Calculated properties

At the HSE06 on r²SCAN geometries level, an O atom (bonded to 2 Ga and 2 Zn; 3.28 Å from the defect) at an O vacancy (charge 0; the missing O was bonded to 1 Ga and 3 Zn; nearest metals Ga at 1.6 Å, Zn at 1.7 Å, Zn at 2.5 Å, Zn at 2.6 Å and Zn at 3.7 Å) in amorphous InGaZnO4 of low density (5.24 g/cm³) (remark: such values missed their lab check; a learned potential made the glass) shows a ¹⁷O quadrupolar coupling constant C_Q of 3.15 MHz.